{"formula": "rhombohedral indium gallium zinc oxide", "sg": "R3m", "case": "Ta_In, ordered model, charge +2, no free-carrier scattering, 1e20 defects/cm³, averaged over directions", "xc": "PBEsol (partly with r2SCAN force constants) + T-matrix and Boltzmann transport", "remark": "the same calculation in r2SCAN missed its lab check on dopants that give free carriers; the defect's scattering is probably a little low; the real, disordered material conducts heat much less well; probably a little high, from the phonon mesh", "added thermal resistivity at 300 K [m K/kW]": 11}
{"formula": "β-silicon nitride", "case": "Pt_i, neutral, 1e20 defects/cm³, averaged over directions", "xc": "HSE06 (partly with r2SCAN force constants) + T-matrix and Boltzmann transport", "remark": "the same calculation in r2SCAN missed its lab check; may not be converged in the phonon mesh; the change in the bonds probably reaches beyond the atoms calculated; this method makes the pure crystal's conductivity far too high", "added thermal resistivity at 300 K [m K/kW]": 4.9}